CaPt7Sb2P2 [I4/mmm]
functional: r2SCAN
remark: metallic, and in good metals electrons carry most of the heat
K/μ: 2.84
speed of sound (longitudinal): 4.09 km/s
vt: 2.00 km/s
Debye velocity: 2.25 km/s
θD: 252 K
κ_min: 0.64 W m⁻¹ K⁻¹

Y2Ru2B2C [C2/m]
functional: r2SCAN
remark: metallic, and in good metals electrons carry most of the heat
K/μ: 1.95
speed of sound (longitudinal): 5.96 km/s
vt: 3.29 km/s
Debye velocity: 3.67 km/s
θD: 444 K
κ_min: 1.2 W m⁻¹ K⁻¹

1:2 ordered perovskite Ba3CaNb2O9
functional: r2SCAN
K/μ: 1.66
speed of sound (longitudinal): 6.32 km/s
vt: 3.65 km/s
Debye velocity: 4.05 km/s
θD: 492 K
κ_min: 1.3 W m⁻¹ K⁻¹

Sr3LaMn2Ti2O12 [R-3m]
functional: r2SCAN+U
K/μ: 1.60
speed of sound (longitudinal): 7.70 km/s
vt: 4.49 km/s
Debye velocity: 4.98 km/s
θD: 653 K
κ_min: 1.8 W m⁻¹ K⁻¹

LaRhAg2 [I4/mmm]
functional: r2SCAN
remark: metallic, and in good metals electrons carry most of the heat
K/μ: 3.34
speed of sound (longitudinal): 3.76 km/s
vt: 1.74 km/s
Debye velocity: 1.96 km/s
θD: 215 K
κ_min: 0.55 W m⁻¹ K⁻¹

ordered Mg0.2Zn0.8Se [P3m1]
functional: r2SCAN
K/μ: 2.37
speed of sound (longitudinal): 4.45 km/s
vt: 2.31 km/s
Debye velocity: 2.58 km/s
θD: 269 K
κ_min: 0.62 W m⁻¹ K⁻¹

LaNi4Cu8 [I4/mmm]
functional: r2SCAN
remark: metallic, and in good metals electrons carry most of the heat
K/μ: 2.92
speed of sound (longitudinal): 4.89 km/s
vt: 2.37 km/s
Debye velocity: 2.66 km/s
θD: 338 K
κ_min: 0.98 W m⁻¹ K⁻¹

perovskite RbVF3
functional: r2SCAN+U
K/μ: 1.83
speed of sound (longitudinal): 5.45 km/s
vt: 3.06 km/s
Debye velocity: 3.41 km/s
θD: 415 K
κ_min: 1.1 W m⁻¹ K⁻¹